compound & space group & method & result \\
\hline
monoclinic GaSr₂SbP & P2₁/m & r2SCAN+rVV10 & band centre from the Fermi level (filled shells, Sb 5p) -2.78 eV; electrons per atom (filled shells, P 3p) 4.5; band centre from the Fermi level (filled shells, P 3p) -2.52 eV \\
monoclinic Pa₆C₅H & C2/m & r²SCAN & band centre from the Fermi level (filled shells, H 1s) -5.72 eV \\
rhombohedral Y₈Te₃Se₃S & R-3m & r2SCAN+rVV10 & band centre from the Fermi level (filled shells, Se 4p) -5.42 eV; electrons per atom (filled shells, S 3p) 4.5; band centre from the Fermi level (filled shells, S 3p) -5.77 eV \\
rhombohedral ordered YSb₀.₅P₀.₅ & R-3m & r2SCAN+rVV10 & band centre from the Fermi level (filled shells, P 3p) -2.65 eV \\